DFT results

| compound | space group | case | theory | remark | result |
|---|---|---|---|---|---|
| Hf2RuSi2 | C2/m | (010) surface, 6.0 Å film | PBEsol | - | work function 4.33 eV |
| Ru<sub>3</sub>Si<sub>2</sub>Ta<sub>2</sub> | R3m | Ni replacing Ru (site 1 of 3), 1 out of 12 | vdW-DF2 | doubtful: the moment doesn't fit the electron count, so bands are partly filled on this k-mesh | net spin moment of the cell 0.901 μB; largest spin moment on one atom 0.166 μB |